Computed values

Q: What does HSE06 on r2SCAN geometries give for the recoil ejection of HfCl3 from the surface of a-HfO2 with each replaced O exchanged for 2 Cl, 7.5 per nm², starting from the bare surface (kick along the outward normal to the group HfCl3 as a whole, which has 3 Hf-Cl bonds to the surface and whose Hf lies 1.39 Å below the highest atom, 1.19 nm² cell at 0 K) (remark: not checked against measurements; a learned potential made the glass)?
A: The ΔE for removal of neutral HfCl3 to infinity (all atoms frozen) is 6.39 eV.